First-principles data

compound; space group; system; method; remark; result
the reaction CCCCC* → CCCC* + C* on Al/Sc-terminated Al3Sc(111); -; -; optB88-vdW//rev-vdW-DF2; "not checked against measurements; an adsorbed atom has sunk below the surface"; reaction energy (each species adsorbed separately) -0.22 eV
α-quartz SiO2; No. 154; Sb_Si center, net magnetization 0 μB (q = +1), 1 μB (q = 0); HSE06 + one-dimensional multiphonon theory; "one vibration describes it poorly; depends on where the coupling is taken; such values missed their lab check badly, and real capture can be far faster"; "direct multiphonon capture cross-section at 300 K (hole capture at charge 0) 1.1e-19 cm²; direct multiphonon capture cross-section at 150 K (hole capture at charge 0) 3.9e-20 cm²; direct multiphonon capture cross-section at 450 K (hole capture at charge 0) 3.5e-19 cm²; direct multiphonon capture coefficient at 300 K (hole capture at charge 0) 6.3e-13 cm³/s; activation energy of the capture cross-section near 300 K (hole capture at charge 0) 0.06 eV"
the reaction CoO(acac)* → CoO* + acac* on Co(0001); -; acac: acetylacetonate; rev-vdW-DF2; "this method missed its lab check; the saddle has no imaginary mode on a rigid slab"; activation barrier from the adsorbed reactant 0.78 eV
two-atom system of uncharged Al and Sr in free space; -; lowest state found, a positive value means Sr is the positive end of the dipole; scalar-relativistic r²SCAN; -; "dipole moment (0.2 Å apart) -0.95 D; dipole moment (0.25 Å apart) 2.02 D; dipole moment (0.3 Å apart) 1.18 D; dipole moment (0.35 Å apart) 1.54 D; dipole moment (0.4 Å apart) 2.73 D; dipole moment (0.45 Å apart) 2.89 D"